tetragonal SnMnTl2Te4 in I-42m
functional: MACE-MPA-0 (machine-learned potential)
bulk modulus K: 21 GPa